Computed values

Q: What does r²SCAN give for UNpO₆ [Fmmm]?
A: The cell volume per atom is 18.1 Å³ per atom.

Q: What does r²SCAN give for the (001) face of LaZrSi [P4/nmm]?
A: The workfunction is 2.42 eV.

Task: estimate the PET-MAD corrected by r2SCAN, by classical dynamics result for KBiF₄ [I4₁/amd] (element: F, temperature: 800, vacancies: 0).
Answer: base-10 logarithm of the fluorine tracer diffusion coefficient (or its upper limit) in the pristine crystal at 800 K from molecular dynamics using a DFT-corrected interatomic potential -4.77 cm²/s, log F-ion conductivity (or upper bound) of the defect-free crystal at 800 K 0.41 log₁₀ of S/cm and F diffusion activation energy Ea (pristine crystal, MD with a DFT-corrected MLIP) 0.21 eV

Q: What does PBEsol give for SiC: 4H-SiC with 2 C added and 1 Si removed, structure cca0ca?
A: The E_rel (start = 0) is -3.63 eV.

Task: estimate the PET-MAD (on structures that it relaxed, not DFT) result for the (102) face of BaMg₄Si₃ [P4/mmm].
Answer: dissociative adsorption barrier of gas-phase H₂ (MLIP, on MLIP-relaxed structures) 0.42 eV

Q: What does PBE give for Ir(111) with a surface layer of Ir₃Au (T = 250 °C, strain = +2%)?
A: The mean d-band energy is -2.11 eV, the minimum exchange energy with the second layer is 1.03 eV, the E_ads(CO) is -1.98 eV, the M-CO stretch of top-site CO is 510 cm⁻¹ and the ν_C–O (on-top CO) is 2038 cm⁻¹.

Q: What does r²SCAN give for Pb₂LaF₇ [P1]?
A: The theoretical bandgap energy is 5.11 eV.

Q: What does r²SCAN give for the (20-1) surface of AlWO4 [C2/m]?
A: The γ_surf is 1.00 J m-2.

Task: estimate the LDA (charged gate) result for H|Ge2Si2|CN at −3% strain with 8×10¹² electrons per cm².
Answer: band gap change due to the Stark effect 101 meV

Task: estimate the RPBE result for the (001) face of α-TiAu.
Answer: DFT-RPBE adsorption energy E_ads of S -1.18 eV

Q: What does r²SCAN give for the (001) face of LaRu₂Si₂ [I4/mmm]?
A: The workfunction is 1.99 eV.

Task: estimate the r2SCAN, from the elastic constants result for B4AsP3 [P3m1].
Answer: vL (polycrystal) 10.27 km/s, shear-wave speed in the polycrystal 6.74 km/s and Debye temperature θD calculated from elastic constants 954 K